orthorhombic ordered AlP0.25As0.75 (Amm2) / DFT-PBE / bulk modulus 71 GPa